Calculated properties

formula, space group, case, method, result
LiGaSi, F-43m, "Zn substituting for Ga, 1 in 16", r²SCAN, lattice parameter a 5.823 Å; average distance from the dopant site to its 8 nearest neighbors 2.466 Å; relative change in volume per atom -0.388 %
Ru2Co, P-6m2, "(11-20) surface, 6.6 Å thick", HSEsol, mean density of states in a window of roughly ±0.2 eV centred on EF 0.542 states/eV per atom; DOS spin polarization near EF -4.82 %; highest spin magnetic moment among all atomic sites 2.248 Bohr magnetons